crystal & symmetry & system & theory & remark & result \\
\hline
BaCu2Se2(001) [Pnma]/CdTe(110) [F-43m] & - & - & r2SCAN+rVV10 & - & separation work 0.605 J m⁻²; minimum interfacial distance 2.47 Å; interface dipole potential step ΔV 0.286 eV \\
Mo3Si4Y2 & #14 & (0 1 1)-oriented surface & r²SCAN & - & work function φ 3.4 eV \\
Pt(111) [Fm-3m] contact to Ge2As2Te5(0001) [P-3m1] & - & - & r2SCAN+rVV10 with HSE06 band edges & this method failed a lab check: a barrier's change between two metals on one substrate & electron barrier height 0.232 eV; hole barrier height 0.220 eV \\
ZrAl3(001) [I4/mmm]/NaHoS2(10-14) [R-3m] & - & - & r2SCAN+rVV10 & this method failed a lab check: work of separation & separation work 1.61 J m⁻² \\
Si(110) contacted by YAs & - & - & r2SCAN with HSE06 band edges & this method failed a lab check: a barrier's change between two nitrides or other such compounds on Si or Ge & electron barrier height 0.449 eV; hole barrier height 0.670 eV \\
TiO2(101) [I4_1/amd]/GaSe(0001) [P-6m2] heterostructure & - & - & r2SCAN+rVV10 with HSE06 band edges & - & valence band offset ΔEv (positive if lower in GaSe) -2.91 eV; conduction band offset ΔEc (positive if lower in GaSe) -1.10 eV \\
NbAs2(10-1) [C2/m]/PtSn2(110) [Fm-3m] & - & - & r2SCAN+rVV10 & - & separation work 0.991 J m⁻²; minimum interfacial distance 2.47 Å; work function difference (NbAs2 minus PtSn2) 0.681 eV \\
AlO4Ta & #12 & - & r²SCAN & - & calculated band gap 4.6 eV \\
orthorhombic SnTi3 & - & - & r²SCAN & - & net magnetic moment μ 0.0 Bohr magnetons per atom \\
In3Mg5 & #69 & - & r²SCAN & - & modulus of rigidity 21 GPa; E-modulus 54 GPa \\
LaOCl on TiNBr & - & - & r2SCAN+rVV10 with HSE06 band edges & this method failed a lab check: barrier for holes & valence band offset ΔEv (positive if lower in LaOCl) 1.10 eV \\
Al(111) [Fm-3m]/Cu3PSe4(010) [Pmn2_1] & - & - & r2SCAN+rVV10 & - & minimum interfacial distance 2.38 Å; interface dipole potential step ΔV -0.678 eV \\